| crystal | space group | system | theory | result |
|---|---|---|---|---|
| GaAl3N3As | P3m1 | -0.8% biaxial strain parallel to (0001) | GGA-PBEsol | lowest Γ-point phonon frequency excluding acoustic modes (imaginary reported as negative) 55.40 cm⁻¹ |
| orthorhombic Sb2Se3 | Pnma | +2% uniaxial strain along [001] | HSE06+D3 | lowest Γ-point phonon frequency excluding acoustic modes (imaginary reported as negative) 15.64 cm⁻¹ |
| B8 MgTe | - | +1% biaxial strain parallel to (0001) | r2SCAN+D3(BJ)-ATM | lowest Γ-point phonon frequency excluding acoustic modes (imaginary reported as negative) 94.47 cm⁻¹; ⟨ε_∞⟩ 7.602; mean long-wavelength refractive index 2.757; optical anisotropy Δn (n_e − n_o) 0.002 |
| HfTiSe2Te2 | P-3m1 | - | rVV10 | lowest Γ-point phonon frequency excluding acoustic modes (imaginary reported as negative) 26.57 cm⁻¹ |
| Cs3RbLi2P2 | Pm | -1.5% [100] uniaxial strain | r2SCAN meta-GGA | lowest Γ-point phonon frequency excluding acoustic modes (imaginary reported as negative) 37.18 cm⁻¹; ⟨ε_∞⟩ 5.451; mean long-wavelength refractive index 2.335 |
| H5NF2 | Imm2 | - | PBEsol+D3(BJ) | lowest Γ-point phonon frequency excluding acoustic modes (imaginary reported as negative) 109.7 cm⁻¹ |
| RbSrBiBr6 | P312 | - | GGA-PBEsol | lowest Γ-point phonon frequency excluding acoustic modes (imaginary reported as negative) 11.65 cm⁻¹; ⟨ε_∞⟩ 3.229; mean long-wavelength refractive index 1.797; optical anisotropy Δn (n_e − n_o) -0.098 |
| MoGe2C3 | P3m1 | - | PET-OMat-S (machine-learned potential) | lowest Γ-point phonon frequency excluding acoustic modes (imaginary reported as negative) 98.59 cm⁻¹ |